First-principles data

Σ17(410) grain boundary in Cu with a vacancy at the loose site; LDA (SIESTA, on a learned potential's structure, single-ζ); specific resistance: 0.2641 fΩ m²